Simulation summary

PET-OMat-S (machine-learned potential) gives MnZnSe2 (space group C2/m) (+2% biaxial strain in the (001) plane) an energy difference ΔE with respect to the unstrained lattice of 5.537 meV atom⁻¹ and a mean biaxial stress (tension positive) of 2.149 GPa.

LDA predicts that MoP2 (space group Cmc21) (+4.5% shear strain between [100] and [010]) has an electronic density of states near the Fermi level (within about 0.2 eV) of 0.164 states/eV per atom, an energy difference ΔE with respect to the unstrained lattice of 11.81 meV atom⁻¹ and a shear stress of 5.886 GPa.

PBE gives 6H-zinc monosulfide (space group P63mc) (initial space group P63mc, form 2) an enthalpy of formation of -0.80 eV atom⁻¹. As measured, ZnS (phase not stated) has a formation enthalpy of -205.98 kJ/mol, or -1.0674 eV/atom (298.15 K).

PBE gives YScGaN3 (space group P3m1) a density of 5.670 g/cc, an average nearest-neighbor distance of 2.265 Å, an a of 3.268 Å, a c lattice constant of 7.778 Å and a mean Ga-site bond distance (CN = 6) of 2.228 Å.